First-principles data

compound	symmetry	case	method	remark	result
CuRb4PBr3	P-6m2	at a pressure of 2 GPa	DFT-PBEsol	-	net magnetization 0.02 Bohr magnetons per atom
CdBe4S5	R3m	-	DFT-PBEsol	-	theoretical density 3.202 g/cm3; mean nearest-neighbor separation 2.126 Å; unit-cell parameter a 3.526 Å; lattice parameter c 44.61 Å; mean distance d_avg of the 4 nearest atoms from the Be site 2.131 Å
AuAgIn8	C222	-	DFT-PBEsol	-	min. optical phonon freq. at Γ (imag. as negative) 27.15 cm^-1
Mn2La2O7	Fd-3m	in the unit cell of Y2Mn2O7	DFT-PBEsol	-	hole eff. mass (directional harmonic avg.) 2.160 m_0; Voigt–Reuss–Hill shear modulus 99.78 GPa; VRH-averaged elastic modulus E 268.6 GPa; elastic stiffness c11 388.9 GPa; elastic stiffness c12 240.7 GPa; elastic stiffness c44 121.8 GPa
Zn3S2Se	P3m1	-	DFT-PBEsol	-	enthalpy of formation -0.75 eV/atom
VMgSrO4	I4mm	-	BLYP	-	average DOS within approximately ±0.2 eV of the Fermi level 0.324 states/eV per atom; spin polarization P close to the Fermi level 84.45 %; maximum site-projected spin moment 0.784 Bohr magnetons
MnS	P6_3/mmc	-	SCAN	-	net magnetization 0.00 Bohr magnetons per atom
IrGa2	P4/mmm	-	DFT-PBEsol	-	average DOS within approximately ±0.2 eV of the Fermi level 0.446 states/eV per atom
CsCl-type AuLi	-	+1.5% shear, axes [001] and [110]	CHGNet 0.3.0 (machine-learned potential)	-	elastic strain energy 0.223 meV atom⁻¹; shear component of the stress tensor 0.282 GPa
Ga3InCu4O8	P-3m1	biaxial ε∥ = -3%, (0001) plane	SevenNet-l3i5 (machine-learned potential)	-	cell volume per atom 11.5 Å3/atom
SnTe2	-	freestanding sheet	DFT-PBEsol	without LO-TO splitting	highest phonon wavenumber at q = 0 (without LO–TO splitting) 178 cm^-1
GaBP2	P3m1	(0001) in-plane biaxial strain of +1.6%, no out-of-plane cell relaxation	DFT-PBEsol	-	hole eff. mass (directional harmonic avg.) 0.313 m_0; elastic strain energy 6.372 meV atom⁻¹; mean biaxial stress (tension positive) 4.022 GPa
CdCsI2Br	Pmmm	+2.4% strain applied along the [010] axis	HSE06@PBE	-	theoretical Eg^dir 2.201 eV
ZrTe	Fm-3m	-	DFT-PBEsol	-	enthalpy of formation -0.57 eV/atom
YGa3N4	Amm2	-	revTPSS	-	hole eff. mass (directional harmonic avg.) 1.333 m_0
ScGaO3	R3m	-	SevenNet-0 (machine-learned potential)	without LO-TO splitting	highest phonon wavenumber at q = 0 (without LO–TO splitting) 682 cm^-1